tetragonal Ag2CeO2Se2U (No. 99)
functional: r²SCAN
principal EFG component V_zz at the Ag site: -1.84 ×10²¹ V/m²
η_Q(Ag): 0.46
principal EFG component V_zz at the O site: -0.48 ×10²¹ V/m²
η_Q(O): 0.29
O quadrupolar coupling magnitude: 0.296 MHz
frequency of the uppermost O NQR line: 0.087 MHz

YbPd2Si2 (I4/mmm)
functional: r²SCAN
principal EFG component V_zz at the Pd site: 0.89 ×10²¹ V/m²
η_Q(Pd): 0.00
Pd quadrupolar coupling magnitude: 14.1 MHz
frequency of the uppermost Pd NQR line: 4.24 MHz
principal EFG component V_zz at the Si site: 0.69 ×10²¹ V/m²
η_Q(Si): 0.00

cubic BiHf6Pt (No. 200)
functional: r²SCAN
principal EFG component V_zz at the Hf site: -22.8 ×10²¹ V/m²
η_Q(Hf): 0.24
Hf quadrupolar coupling magnitude: 1855 MHz
frequency of the uppermost Hf NQR line: 395 MHz
principal EFG component V_zz at the Pt site: 0.00 ×10²¹ V/m²
principal EFG component V_zz at the Bi site: 0.00 ×10²¹ V/m²

rhombohedral Ga6In8Sn (No. 148)
functional: r²SCAN
principal EFG component V_zz at the Ga site: -2.57 ×10²¹ V/m²
η_Q(Ga): 0.33
Ga quadrupolar coupling magnitude: 10.6 MHz
frequency of the uppermost Ga NQR line: 5.40 MHz
principal EFG component V_zz at the Sn site: 0.42 ×10²¹ V/m²
η_Q(Sn): 0.00

orthorhombic Al2NiRh (No. 51)
functional: r²SCAN
principal EFG component V_zz at the Ni site: 0.71 ×10²¹ V/m²
η_Q(Ni): 0.77
Ni quadrupolar coupling magnitude: 2.79 MHz
frequency of the uppermost Ni NQR line: 1.52 MHz
principal EFG component V_zz at the Rh site: 1.27 ×10²¹ V/m²
η_Q(Rh): 0.57

monoclinic C14H14CuIN2O2 (No. 7)
functional: r²SCAN+rVV10
principal EFG component V_zz at the Cu site: 5.01 ×10²¹ V/m²
η_Q(Cu): 0.96
Cu quadrupolar coupling magnitude: 26.7 MHz
frequency of the uppermost Cu NQR line: 15.2 MHz
principal EFG component V_zz at the I site: -17.8 ×10²¹ V/m²
η_Q(I): 0.67

BaP4O11 (P21/c)
functional: r²SCAN
principal EFG component V_zz at the Ba site: -13.7 ×10²¹ V/m²
η_Q(Ba): 0.11
Ba quadrupolar coupling magnitude: 78.3 MHz
frequency of the uppermost Ba NQR line: 39.2 MHz

orthorhombic Cu6O8Ta (No. 22)
functional: r²SCAN+U
principal EFG component V_zz at the Ta site: -4.75 ×10²¹ V/m²
η_Q(Ta): 0.59
Ta quadrupolar coupling magnitude: 364 MHz
frequency of the uppermost Ta NQR line: 75.2 MHz

tetragonal AuPt3Sr2Zn4 (No. 115)
functional: r²SCAN
principal EFG component V_zz at the Sr site: -0.91 ×10²¹ V/m²
η_Q(Sr): 0.76
Sr quadrupolar coupling magnitude: 6.70 MHz
frequency of the uppermost Sr NQR line: 1.06 MHz

monoclinic SrV2(PO4)2·2H2O (No. 12)
functional: r²SCAN+U
principal EFG component V_zz at the Sr site: -4.33 ×10²¹ V/m²
η_Q(Sr): 0.09
Sr quadrupolar coupling magnitude: 32.0 MHz
frequency of the uppermost Sr NQR line: 5.33 MHz
principal EFG component V_zz at the V site: -1.59 ×10²¹ V/m²
η_Q(V): 0.86

orthorhombic PtSrZn2 (No. 62)
functional: r²SCAN
principal EFG component V_zz at the Sr site: 4.26 ×10²¹ V/m²
η_Q(Sr): 0.90
Sr quadrupolar coupling magnitude: 31.4 MHz
frequency of the uppermost Sr NQR line: 4.88 MHz
principal EFG component V_zz at the Zn site: 10.1 ×10²¹ V/m²
η_Q(Zn): 0.48

monoclinic HfS6Te2 (No. 12)
functional: r²SCAN+rVV10
principal EFG component V_zz at the Hf site: -6.89 ×10²¹ V/m²
η_Q(Hf): 0.63
Hf quadrupolar coupling magnitude: 562 MHz
frequency of the uppermost Hf NQR line: 115 MHz
principal EFG component V_zz at the Te site: 3.42 ×10²¹ V/m²
η_Q(Te): 0.05

monoclinic ordered Cs1.5Rb0.5NpSe3 (No. 12)
functional: r²SCAN+rVV10
principal EFG component V_zz at the Rb site: 5.98 ×10²¹ V/m²
η_Q(Rb): 0.93
Rb quadrupolar coupling magnitude: 19.3 MHz
frequency of the uppermost Rb NQR line: 11.0 MHz

rhombohedral Ba2Cu15Zn2 (No. 166)
functional: r²SCAN
principal EFG component V_zz at the Ba site: 8.17 ×10²¹ V/m²
η_Q(Ba): 0.00
Ba quadrupolar coupling magnitude: 46.6 MHz
frequency of the uppermost Ba NQR line: 23.3 MHz
principal EFG component V_zz at the Zn site: 2.38 ×10²¹ V/m²
η_Q(Zn): 0.00

trigonal AgBaF6Sc (No. 163)
functional: r²SCAN
principal EFG component V_zz at the Ag site: 3.98 ×10²¹ V/m²
η_Q(Ag): 0.00
principal EFG component V_zz at the Ba site: -0.025 ×10²¹ V/m²
η_Q(Ba): 0.00
Ba quadrupolar coupling magnitude: 0.144 MHz
frequency of the uppermost Ba NQR line: 0.072 MHz

FeOF (P21/c)
functional: r²SCAN+U
principal EFG component V_zz at the Fe site: -3.53 ×10²¹ V/m²
η_Q(Fe): 0.24
principal EFG component V_zz at the O site: -5.73 ×10²¹ V/m²
η_Q(O): 0.57
O quadrupolar coupling magnitude: 3.54 MHz
frequency of the uppermost O NQR line: 1.01 MHz

CaLaMg2In2 (P-3m1)
functional: r²SCAN
principal EFG component V_zz at the Ca site: -1.49 ×10²¹ V/m²
η_Q(Ca): 0.00
Ca quadrupolar coupling magnitude: 1.47 MHz
frequency of the uppermost Ca NQR line: 0.316 MHz
principal EFG component V_zz at the La site: 1.31 ×10²¹ V/m²
η_Q(La): 0.00

triclinic LiMo3O16P3 (No. 2)
functional: r²SCAN+U
principal EFG component V_zz at the Li site: 0.12 ×10²¹ V/m²
η_Q(Li): 0.63
Li quadrupolar coupling magnitude: 0.116 MHz
frequency of the uppermost Li NQR line: 0.062 MHz

La2Ni4Zn5 (Fmmm)
functional: r²SCAN
principal EFG component V_zz at the La site: 10.8 ×10²¹ V/m²
η_Q(La): 0.43
La quadrupolar coupling magnitude: 54.0 MHz
frequency of the uppermost La NQR line: 11.3 MHz
principal EFG component V_zz at the Ni site: -1.46 ×10²¹ V/m²
η_Q(Ni): 0.48

ZrTa2Mn3 (P4/mmm)
functional: r²SCAN
principal EFG component V_zz at the Zr site: -3.58 ×10²¹ V/m²
η_Q(Zr): 0.00
Zr quadrupolar coupling magnitude: 15.2 MHz
frequency of the uppermost Zr NQR line: 4.56 MHz
principal EFG component V_zz at the Ta site: 1.86 ×10²¹ V/m²
η_Q(Ta): 0.00

rhombohedral Au7Cs4Sn2 (No. 166)
functional: r²SCAN
principal EFG component V_zz at the Sn site: 7.71 ×10²¹ V/m²
η_Q(Sn): 0.00

K4AuOBr (Cmcm)
functional: r²SCAN+rVV10
principal EFG component V_zz at the O site: 1.33 ×10²¹ V/m²
η_Q(O): 0.01
O quadrupolar coupling magnitude: 0.826 MHz
frequency of the uppermost O NQR line: 0.248 MHz
principal EFG component V_zz at the Br site: -1.95 ×10²¹ V/m²
η_Q(Br): 0.03

cubic AgZr7 (No. 225)
functional: r²SCAN
principal EFG component V_zz at the Ag site: 0.00 ×10²¹ V/m²

rhombohedral Cu2InRhSc4 (No. 166)
functional: r²SCAN
principal EFG component V_zz at the In site: -4.32 ×10²¹ V/m²
η_Q(In): 0.00
In quadrupolar coupling magnitude: 80.6 MHz
frequency of the uppermost In NQR line: 13.4 MHz

cubic Ag3P6Sn5 (No. 217)
functional: r²SCAN
principal EFG component V_zz at the Ag site: 8.56 ×10²¹ V/m²
η_Q(Ag): 0.50
principal EFG component V_zz at the P site: -3.29 ×10²¹ V/m²
η_Q(P): 0.91

triclinic Cl8RbSn2Ti (No. 2)
functional: r²SCAN+U+rVV10
principal EFG component V_zz at the Rb site: 3.38 ×10²¹ V/m²
η_Q(Rb): 0.07
Rb quadrupolar coupling magnitude: 10.9 MHz
frequency of the uppermost Rb NQR line: 5.46 MHz
principal EFG component V_zz at the Ti site: 4.63 ×10²¹ V/m²
η_Q(Ti): 0.84

monoclinic Cl6Rb2U (No. 14)
functional: r²SCAN+U
principal EFG component V_zz at the Rb site: 0.83 ×10²¹ V/m²
η_Q(Rb): 0.67
Rb quadrupolar coupling magnitude: 2.66 MHz
frequency of the uppermost Rb NQR line: 1.43 MHz

orthorhombic Ba3Ge4In4 (No. 71)
functional: r²SCAN
principal EFG component V_zz at the In site: -4.35 ×10²¹ V/m²
η_Q(In): 0.68
In quadrupolar coupling magnitude: 81.2 MHz
frequency of the uppermost In NQR line: 13.0 MHz

triclinic C15H13Br4NO4 (No. 2)
functional: r²SCAN+rVV10
principal EFG component V_zz at the N site: -9.83 ×10²¹ V/m²
η_Q(N): 0.19
N quadrupolar coupling magnitude: 4.86 MHz
frequency of the uppermost N NQR line: 3.87 MHz

rhombohedral I12Sr7Te (No. 148)
functional: r²SCAN+rVV10
principal EFG component V_zz at the Te site: 0.40 ×10²¹ V/m²
η_Q(Te): 0.00

vanadomalayaite (CaO5SiV)
functional: r²SCAN+U
principal EFG component V_zz at the Ca site: 4.94 ×10²¹ V/m²
η_Q(Ca): 0.15
Ca quadrupolar coupling magnitude: 4.87 MHz
frequency of the uppermost Ca NQR line: 1.04 MHz
principal EFG component V_zz at the V site: 2.88 ×10²¹ V/m²
η_Q(V): 0.96

monoclinic CoO6ScSr2 (No. 12)
functional: r²SCAN+U
principal EFG component V_zz at the Sc site: -0.13 ×10²¹ V/m²
η_Q(Sc): 0.68
Sc quadrupolar coupling magnitude: 0.705 MHz
frequency of the uppermost Sc NQR line: 0.144 MHz